ferroelectric o-phase (Pca21) Hf₀.₅Zr₀.₅O₂ (001) layer between two grounded W (110) contacts, 8 cation planes thick, ordered alloy, bcc W strained to fit the film, abrupt single-domain model, polarization counted from cubic fluorite, with 1/2 O removed and 1/2 F added for each outermost cation at its top interface, polarized away from the top interface by RPBE on r2SCAN+rVV10 geometries (remark: not checked against measurements) -> normal component of the electric field within the film (negative if directed against the polarisation) 3.8 MV/cm
a shorted capacitor of polar (Pca21) Hf0.5Zr0.5O2 (001) between O-ended IrO2(100) electrodes, 8 cation planes thick, ordered alloy, rutile IrO2 strained to fit the film, abrupt single-domain model, polarization counted from cubic fluorite, with 1/2 O removed and 1/2 F added for each outermost cation at its top interface, polarized toward the top interface by RPBE on r2SCAN+rVV10 geometries (remark: not checked against measurements; an electrode reconstructed; the film became distorted at an interface) -> normal component of the electric field within the film (negative if directed against the polarisation) -9.1 MV/cm
short-circuited Mo(110)/wurtzite Al₀.₆₇Sc₀.₃₃N(0001)/Mo(110) capacitor, 8 cation planes thick, ordered alloy with zigzag chains of the rarer cation, bcc Mo strained to fit the film, abrupt single-domain model, with 1 N removed and 1 O added for each outermost cation at its top interface, polarized away from the top interface by RPBE on r2SCAN+rVV10 geometries (remark: not checked against measurements) -> normal component of the electric field within the film (negative if directed against the polarisation) 2.5 MV/cm